First-principles data

the gas-phase reaction Hf(CH2tBu)(NMe2)3 → Hf(NMe2)3 + CH2tBu was studied in a collision-limit estimate on CCSD(T)//PBE0-D3(BJ) (remark: not checked against measurements), where its maximum possible log10 k∞ at 200 °C, k∞ in s⁻¹ equals -14.9, its maximum possible log10 k∞ at 300 °C, k∞ in s⁻¹ equals -8.7 and its maximum possible log10 k∞ at 400 °C, k∞ in s⁻¹ equals -4.3.
Within LC-ωPBE-D3(BJ)/SMD//B3LYP-D4, rupture of the silicon–oxygen bond of the low-k organosilicate model compound Si(CH3)(OH)2-OH by the combined action of HF and H3O⁺ in an aqueous medium (extra explicit H2O: 3, etchant: 1 mol/L, preassociated, mechanism: associative, path: alternative to lowest found) (remark: this method missed its lab check) is found to have a maximum Gibbs energy rise from the reactants or any minimum to a later transition state at 25 °C of 71.9 kJ mol⁻¹.
Within harmonic transition-state theory on optB88-vdW//rev-vdW-DF2, the elementary step Ni(CH2CHCH2)2* + H* → Ni(CH2CHCH2)* + CH3CHCH2* on Ni/Si-terminated NiSi(111) (remark: the same calculation in rev-vdW-DF2 missed its lab check on barriers; a much lower path may exist) is found to have a 200 °C forward rate constant per site at unit coverages, log10(k/s⁻¹) of -2.9, a 300 °C forward rate constant per site at unit coverages, log10(k/s⁻¹) of 0.0, a 400 °C forward rate constant per site at unit coverages, log10(k/s⁻¹) of 2.0 and a log10 of the reverse rate coefficient in s⁻¹ per surface site at 300 °C, for unit coverages of the reacting species of -8.3.
Within r2SCAN+rVV10, one H2O molecule in hydrogenated amorphous carbon (a-C:H) with 36% H (modelled as C96H54) (at one cell's lowest site, centred 2.55 Å from the nearest atom of the undisturbed glass, closest contact H to H 2.18 Å, at rest) (remark: the glass is a bond-switching model; for the intact gas, which may also react with the glass) is found to have a 7th largest harmonic wavenumber of the guest species with the host immobilized of 150 cm⁻¹, a 8th largest harmonic wavenumber of the guest species with the host immobilized of 100 cm⁻¹ and a 9th largest harmonic wavenumber of the guest species with the host immobilized of 70 cm⁻¹.
Within r2SCAN+rVV10//rev-vdW-DF2, the reaction SiH4(g) → Si(s) + 2 H2(g) (remark: not checked against measurements) is found to have an electronic energy change of the reaction, ΔE of -0.18 eV, a reaction Gibbs energy at 200 °C with all gaseous species at partial pressures of 1 bar of -0.69 eV, a reaction Gibbs energy at 300 °C with all gaseous species at partial pressures of 1 bar of -0.78 eV and a reaction Gibbs energy at 400 °C with all gaseous species at partial pressures of 1 bar of -0.88 eV.
single Cr atom on Se-deficient freestanding monolayer 1H-WSe2, two neighbouring Se atoms removed from the top surface was studied in HSE06+rVV10 on r2SCAN+rVV10 geometries (remark: not checked against measurements; assumes that the spin changes freely), where its energy barrier for penetration through the sheet from above, measured from the landing site equals 3.53 eV and its energy barrier for penetration through the sheet from below, measured from the landing site equals 1.98 eV.
C on O's site in beta-Ga2O3 (C2/m) (charge +3, spin 1/2, on the O site with 3 Ga at a mean 1.91 Å, about C1 symmetry) was studied in hybrid DFT (HSE06) (remark: this charge is never the stable one), where its total spin population on the C atoms equals 0.65 electrons, its total spin population on the Ga atoms equals 0.09 electrons and its total spin population on the O atoms equals 0.26 electrons.
Within DD-PBE0 on r2SCAN geometries, one K atom inserted into an a-C:H network containing 36% hydrogen (E_F halfway between the valence and conduction band edges) (remark: not checked against measurements; the glass is a bond-switching model) is found to have a most stable charge state of 1 e.
Within ωB97M-V//ωB97X-D3(BJ), the gas-phase dissociative ionization e⁻ + SiF(OMe)2 → SiF(OMe)⁺ + OCH3 + 2 e⁻ (remark: not checked against measurements) is found to have a minimum energy thermochemically required for the reaction at 0 K of 12.13 eV.
A potassium interstitial defect in alpha-GeTe was studied in r2SCAN+rVV10 (remark: the guest may have taken a host atom's site), where its shortest K–Ge bond length, q = +1 equals 3.04 Å.
Within DFT (r2SCAN), an O atom (bonded to 1 In, 1 Ga and 1 Zn; 3.42 Å from the defect) at an O vacancy (charge 0; the missing O was bonded to 1 In and 1 Ga; nearest metals In at 1.6 Å, Ga at 1.6 Å, In at 3.2 Å, Zn at 3.6 Å and Ga at 3.8 Å) in InGaZnO4 in a low-density amorphous state at 4.75 g/cm³ (remark: such values missed their lab check; a learned potential made the glass) is found to have an oxygen-17 quadrupolar coupling C_Q of 4.42 MHz and an EFG asymmetry parameter η of 0.83.
Hf(NO3)4 adsorbed on a full inhibitor layer of acetic acid (bound by AcOH + OH* → C2H3O2* + H2O; 3.4 per nm²) on amorphous SiO2 with 4.1 OH per nm² (1.45 nm² cell, gas at 10 Pa) was studied in transition-state theory on rev-vdW-DF2//r2SCAN+rVV10 (remark: not checked against measurements; one patch of a glass that a learned potential made; the slab has a lower form; with estimated vibrations), where its log10 θ_eq of the intact molecule at 250 °C, neglecting reactions equals -4.7.
Within rev-vdW-DF2 with spin-orbit coupling, a 7-layer stack of BN in Ab Bc Ca Ab Bc Ca Ab stacking (stacking sequence read from the bottom up, capital letters denote anions) (remark: not checked against measurements) is found to have a VBM at K relative to the vacuum level above of -5.196 eV, a layer-resolved VBM weight (layer 1, numbered bottom to top) of 100 %, a layer-resolved VBM weight (layer 2, numbered bottom to top) of 0.00 %, a layer-resolved VBM weight (layer 3, numbered bottom to top) of 0.00 %, a layer-resolved VBM weight (layer 4, numbered bottom to top) of 0.00 % and a layer-resolved VBM weight (layer 5, numbered bottom to top) of 0.00 %.
Cd on Nb's site at the coherent twin boundary on (112) in Nb (Im-3m) (after shear displacement parallel to the boundary plane, starting from the ideal structure) was studied in DFT (r2SCAN) (remark: not checked against measurements; the reference site may not be converged), where its ΔE_seg (site adjacent to the fault plane, nearest position, negative = segregation favored) equals -0.045 eV.
Within PBE0-D3(BJ)/SMD//B3LYP-D4, the aqueous cleavage of the Ga-O bond of Ga(OH)2(H2O)-OZn(OH)(H2O)2 (a cluster model of an oxide of In, Ga, Zn or Sn, such as IGZO or ITO) by F⁻ (microsolvated by 3 extra waters, 1 mol/L etchant, metal binds the entering ligand first) (remark: this method missed its lab check; the metal has fewer neighbors than in many solids, so may react far more easily than its film; the metal may hold too few waters; ωB97M-V's barriers on metals are below measured ones; forms with a further bridge, which can be much lower, were left out) is found to have a maximum Gibbs energy rise from the reactants or any minimum to a later transition state at 25 °C of 29.2 kJ mol⁻¹ and a log10 of the Eyring rate constant per bond (s⁻¹) at 25 °C and 1 M etchant of 7.7.
Within r2SCAN + SOC + Boltzmann transport with a constant mean free path, MgCu2-type BaPd2 (crystal structure from r2SCAN) (remark: the same calculation in r2SCAN missed its lab check; the mean Hall coefficient's sign depends on the scattering that is assumed) is found to have an ordinary Hall coefficient R_0 in the weak-field limit at 295 K (negative for electron-like carriers) of -35.6 ×10⁻¹⁰ m³/C.
cleavage of the AlCl2–OH bond in gas-phase AlCl2(OH) was studied in r2SCAN-D4//ωB97X-D3(BJ) (remark: not checked against measurements), where its BDE at 0 K equals 5.22 eV.
CH* on Si-terminated HfSi(210) (cell axes b < c < a) was studied in RPBE//rev-vdW-DF2 (remark: the same calculation in rev-vdW-DF2 missed its lab check), where its E_form using CH4 gas and H2 gas as references equals 1.46 eV.
Within r2SCAN+rVV10, an F atom (bonded to Si) of intact adsorbed SiF4 on a-Al2O3 (7.2 F/nm²) (coverage 0.90 × 10¹⁴ cm⁻²) (remark: one small patch, and a learned potential made the glass; the surface is metastable, as it has a lower form; at best metastable, as a reacted form is lower; a bond of the surface opens) is found to have a bond distance R(F–Si) of 1.57 Å and a height h above the top non-H atom of the adsorbate-free slab of 0.1 Å.
Within RPBE on rescaled rev-vdW-DF2 geometries, C in place of one Rh atom 0.5 Å below the Si-terminated MnP-type RhSi(011) surface (axes b < a < c, C relaxes off the site) (remark: the same calculation in rev-vdW-DF2 missed its lab check on pure metals; reference state: a whole plane shifted sideways, so it may depend on the slab's size) is found to have a segregation energy E_seg with respect to the same type of site at a depth of 3.3 Å (negative if this site is favoured) of -0.08 eV.
An O atom (neighbours Ga at 1.96 Å (which has 5 O), In at 2.03 Å (5 O), In at 2.18 Å (5 O), In at 2.35 Å (6 O)) in amorphous 2:1:1 indium-gallium-zinc oxide (non-defective cell, melt-quench realization 1, spectrum broadened by 1 eV, photon energies calibrated using the experimental ZnO peak) was studied in r2SCAN with half a core hole (remark: not checked against measurements; a learned potential made the glass), where its oxygen K-edge photoabsorption cross section at peak 1 of 4 equals 0.74 Mb, its absolute height of the 2nd of 4 peaks in the oxygen K-edge absorption spectrum equals 1.01 Mb, its O K-edge absorption cross section at the 3rd of 4 peaks equals 0.93 Mb and its oxygen K-edge X-ray absorption cross section at peak 4 of 4 equals 0.58 Mb.
monoclinic (P21/c) HfO2 with Mg on 6.25% of the cation sites and compensating vacancies on 3.12% of the O sites (stress-free, one quasi-random Hf30Mg2O62 cell) was studied in r2SCAN+rVV10 (remark: not checked against measurements), where its pseudocubic lattice parameter, shortest axis equals 5.104 Å, its b_pc (a_pc ≤ b_pc ≤ c_pc) equals 5.144 Å and its longest pseudocubic lattice constant equals 5.274 Å.
Within r2SCAN+rVV10, the reaction Ru(dmbd)(CO)3 → Ru(dmbd)(CO)2* + CO* (Ru(dmbd)(CO)3 = tricarbonyl(2,3-dimethylbutadiene)ruthenium) at a full inhibitor layer of ethanol (bound by EtOH → C2H5O* + ½ H2; 4.7 per nm²), less one molecule per cell, on Cu (111), bare (1.48 nm² supercell) (remark: not checked against measurements; the inhibitors move aside, over an unknown barrier) is found to have an energy change of reaction from isolated reactants to adsorbed products of -0.32 eV.
the gas-phase dissociative ionization e⁻ + ZnMe2(NH3) → ZnMe(NH3)⁺ + CH3 + 2 e⁻ was studied in CCSD(T)//ωB97X-D3(BJ) (remark: not checked against measurements), where its minimum energy thermochemically required for the reaction at 0 K equals 8.16 eV.
near-interface regular Al–O bond, a-Al2O3 on a-In3GaZn2O8 (2.8 Å into the amorphous Al2O3 from interface 2, total charge 0, reaction: among the atoms of Al-O + HF, a step that breaks O-Al, Al-O, Al-O and O-H and forms Al-O, Al-O and O-H) was studied in RPBE (remark: one path at one site in one model; a more direct path may be much lower; an end point may not be fully relaxed; more than one step, with one saddle converged; not checked against measurements), where its E_TS relative to neutral site + HF(g) equals 1.12 eV.
an interstitial N2 molecule in amorphous Ga-Zn oxide (Ga:Zn = 1:2) (at a site beside a void where it rests at charge 0 as an N2 molecule, with N bonded to Zn at 2.50 Å, and N bonded to no metal, Fermi level at the conduction band minimum, against N2 gas) was studied in DD-PBE0 (remark: a learned potential made the glass; not checked against measurements; without dispersion; one site in one model), where its energy required to form the defect in charge state 0 equals 0.40 eV.
Within HISS, a pair made of a gallium vacancy and substitutional arsenic on the nitrogen site in α-GaN (net magnetization 1 μB (q = 0), 0 μB (q = -1)) (remark: the same atoms are lower as another defect; it has rearranged away from the named sites; one charge is never the lowest (negative U); such values missed their lab check) is found to have a vertical photoionisation energy for electron release from charge state -1 of 2.51 eV and a vertical optical emission energy, defect to valence band, charge -1 before capture of 1.55 eV.
Within ωB97X-D3(BJ), gaseous Ru(dmbd)⁺ (doublet, cation of: (2,3-dimethylbutadiene)ruthenium) is found to have a minimum Ru–C distance between central atom and ligand of 2.070 Å and a maximum Ru–C distance (central atom to ligand) of 2.105 Å.
Within DFT (PBEsol), planar-constrained hexagonal h-AlN with 8.33% of the cations replaced by B (epitaxial constraint: wurtzite-phase (0001), biaxial strain -2%, single quasirandom configuration, Al44B4N48) (remark: not checked against measurements) is found to have an a-axis length of 3.008 Å and a cell parameter c of 4.740 Å.
Within LAK on r2SCAN geometries, an O atom (bonded to 2 In and 2 Zn; 3.76 Å from the defect) at an O vacancy holding two H (charge +2; as one H on metal and a hydroxyl; the missing O was bonded to 1 In, 1 Ga and 2 Zn; nearest metals In at 2.0 Å, Zn at 2.2 Å, Zn at 2.4 Å, Ga at 2.6 Å and Zn at 3.5 Å) in amorphous In-Ga-Zn oxide (In:Ga:Zn = 1:1:2) (remark: such values missed their lab check; a learned potential made the glass; includes a lasting rearrangement of the glass) is found to have an oxygen-17 quadrupolar coupling C_Q of 1.80 MHz.
CH3C* → CH2C* + H* on Co/Si-terminated CoSi(100) was studied in r2SCAN+rVV10//rev-vdW-DF2 (remark: not checked against measurements; the slab's lower magnetic state isn't used), where its reaction energy with each species adsorbed separately equals 0.42 eV.
Within RPBE ΔSCF on r2SCAN+rVV10 geometries, a C atom (bonded to 3 H and Si; one of 4 alike) of intact adsorbed SiMe3(NHSiMe3) on bare C54-TiSi2(001) (coverage 0.64 per nm²) (remark: its lab check passed, but had no case like this; the thin slab distorts; the surface is metastable, as it has a lower form; a bond of the surface opens; the hole is probably overscreened in this small cell) is found to have a C 1s core-level binding energy relative to E_F (calibrated against one experimental peak) of 284.98 eV.